Computed values

With r²SCAN, we obtain for Mg3CoRh2Sn3 (space group P-62m) an imaginary part of the dielectric constant due to interband transitions at 0.5 eV of 82, an imaginary part of the dielectric constant due to interband transitions at 0.75 eV of 50, an imaginary part of the dielectric constant due to interband transitions at 1 eV of 32, an imaginary part of the dielectric constant due to interband transitions at 1.25 eV of 32, an imaginary part of the dielectric constant due to interband transitions at 1.5 eV of 27 and an imaginary part of the dielectric constant due to interband transitions at 2 eV of 14.

Calculations on Ca2LaYSe4 (space group P2/m, monoclinic) with r2SCAN+rVV10 yield an average Bader volume per Ca atom of 13.8 Å^3, an average Bader volume per La atom of 22.8 Å^3, an average Bader volume per Y atom of 16.7 Å^3 and an average Bader volume per Se atom of 34.6 Å^3.

With r²SCAN, we obtain for BaVS3 (barium vanadium sulfide) (space group Cc, monoclinic) a Ba 5p orbital occupancy per atom of 6.0, a Ba 5p-band center vs. VBM (occupied states) of -13.00 eV, a V 3d orbital occupancy per atom of 3.7, a V 3d-band center vs. VBM (occupied states) of -2.57 eV, a S 3p orbital occupancy per atom of 4.8 and a S 3p-band center vs. VBM (occupied states) of -2.82 eV.

With r2SCAN with spin–orbit coupling, we obtain for NaCaOF (space group P4/mmm, tetragonal) a spin-orbit-induced spin splitting in the valence band of 0.00 meV, a k-linear spin-splitting coefficient of the valence band of 0.00 eV Å, a conduction-band spin splitting Δ_c of 0.00 meV and a linear spin-splitting coefficient of the conduction band of 0.00 eV Å.

With r²SCAN, we obtain for Ni8Si2B (space group C2/m, monoclinic) a σ_abs/V for a small spherical nanoparticle in water at λ = 400–700 nm of 17 μm²/μm³ and a σ_abs/V for a small spherical nanoparticle in water at λ = 700–1350 nm of 5.3 μm²/μm³.

Calculations on K2ScPaSe4 (space group P2/m) with r2SCAN+rVV10 yield an electric field gradient V_zz at Sc of -0.36 ×10²¹ V/m², an asymmetry parameter η of the Sc EFG tensor of 0.23, a magnitude of C_Q(Sc) of 1.93 MHz and a Sc NQR frequency ν_NQR (highest line) of 0.412 MHz.

Calculations on Ag4PbP10 (space group R3m, rhombohedral) with HSE06 yield a computed minimum direct energy gap of 1.37 eV, a computed band gap in the presence of spin-orbit coupling of 0.70 eV and a computed lowest direct bandgap including spin-orbit interaction of 1.29 eV.

With r²SCAN, we obtain for Nb2WMo2 (space group Cmcm, orthorhombic) a N(E_F) with SOC of 0.52 per eV per atom.

Calculations on Y2Nb3Si4 (space group P2_1/c, monoclinic) with r²SCAN yield an Y 4d orbital occupancy per atom of 2.3, a DOS-weighted average of E − E_F over occupied Y 4d states of -2.30 eV, a Nb 4d orbital occupancy per atom of 4.4, a DOS-weighted average of E − E_F over occupied Nb 4d states of -2.12 eV, a Si 3p orbital occupancy per atom of 2.9 and a DOS-weighted average of E − E_F over occupied Si 3p states of -2.98 eV.

Calculations on Ba4CuAu3 (space group Pmm2, orthorhombic) with r²SCAN yield a nearest-neighbour bond length d(Cu–Au) of 2.79 angstrom, an Au–Au nearest-neighbor distance of 3.08 angstrom, a nearest-neighbour bond length d(Ba–Cu) of 3.28 angstrom and a nearest-neighbour bond length d(Ba–Au) of 3.33 angstrom.

With HSE06, we obtain for Rb2TiAt6 (space group Fm-3m, cubic) a computed minimum direct energy gap of 1.43 eV, a computed band gap in the presence of spin-orbit coupling of 0.96 eV and a computed lowest direct bandgap including spin-orbit interaction of 1.00 eV.

Calculations on K3FeV2O8 (space group P-3m1, trigonal) with r2SCAN+U yield a site-projected magnetic moment of Fe of 4.05 Bohr magnetons and a site-projected magnetic moment of V of 0.05 Bohr magnetons.

With r²SCAN, we obtain for Sc3Pt (space group Cmcm, orthorhombic) an unscreened plasma frequency of 2.20 eV, an rms electron group velocity at E_F of 2.19 ×10⁵ m/s, a ρλ of 24.5 ×10⁻¹⁶ Ω m², an ω_p,min of 1.16 eV, a maximum plasma energy ħω_p of 2.63 eV and a figure of merit ρλ along the optimal transport axis of 18.0 ×10⁻¹⁶ Ω m².

Calculations on ScFeRhIr (space group F-43m, cubic) with r²SCAN yield a magnitude of m_s(Fe) with SOC of 3.53 Bohr magnetons, a magnitude of m_s(Rh) with SOC of 0.70 Bohr magnetons, a magnitude of m_s(Ir) with SOC of 0.61 Bohr magnetons and a total spin moment M_spin with spin–orbit coupling (SOC) of 4.68 μB per formula unit.

With r2SCAN+U, we obtain for Cs2PuBr5Cl (space group Cm, monoclinic) a Br 4p-band center vs. VBM (occupied states) of -1.15 eV, a Cl 3p orbital occupancy per atom of 5.4 and a Cl 3p-band center vs. VBM (occupied states) of -1.77 eV.

Calculations on NiIr (space group Pmmn, orthorhombic) with r²SCAN yield a volume per atom of 12.6 Å³/atom.